Simulation summary

orthorhombic Cu₃PSe₂S₂ (Fmm2) was studied in the study of doping limits (r2SCAN, against HSE06's band edges), where its Fermi-level limit for hole doping, measured upward from the top of the valence band equals -0.99 eV and its n-type Fermi-level pinning position below the conduction band edge equals 0.67 eV.